First-principles data

crystal & system & method & remark & result \\
\hline
orthorhombic Hf0.5Zr0.5O2(100) on amorphous SiO2 & Zr atom (bonded to 6 O at 2.03 to 2.49 Å and 1 N at 2.06 Å; bonded to the added N; 1.4 Å into the orthorhombic Hf0.5Zr0.5O2 from the interface) at an O vacancy with added N (charge -1; 0.3 Å into the orthorhombic Hf0.5Zr0.5O2 from the interface) in a stack & PBEsol ΔSCF on HSE06 geometries & atoms' shifts narrowly missed their lab check; one small model of the interface; the alloy is an ordered stand-in & Zr 3d core-level shift relative to the same atom in the defect-free structure -0.79 eV; Zr 3d binding-energy shift excluding final-state screening, vs. the same atom with no defect -0.73 eV; screening part of the defect-induced Zr 3d core-level shift (same atom, with vs. without the defect) -0.06 eV \\
amorphous ZrO$_2$/amorphous SiO$_2$ heterostructure & Zr atom (bonded to 6 O at 1.95 to 2.46 Å and 1 H at 1.98 Å; bonded to the added H; 1.4 Å into the amorphous ZrO2 from the interface) at interstitial H (charge -1; 3.1 Å into the amorphous ZrO2 from the interface) in a stack & HSE06 ΔSCF & atoms' shifts narrowly missed their lab check; one small model of the interface & Zr 3d core-level shift relative to the same atom in the defect-free structure -0.65 eV \\